DFT results

Formula  System  Method  Remark  ω<sub>harm</sub> (intensity-weighted mean) [cm^-1]  Anharmonic wavenumber ν̃_anh (Morse approximation) [cm^-1]  Harmonic frequency of the deuterated isotopologue (D replacing H) [cm^-1]
α-cristobalite SiO2(101) with 4.9 single silanols per nm²  band of the symmetric C-H stretch of CH3 bonded to O (3 modes per cell) at the reacting site before the step O-Hf(OMe)3* + H2S → O-Hf(OMe)2(SH)* + MeOH (earlier: Hf(OMe)4 monomer binds at O-H and loses OMe as MeOH), 1.6 nm² cell  r2SCAN+rVV10  such values missed their lab check in r2SCAN+rVV10  2987  2855  2138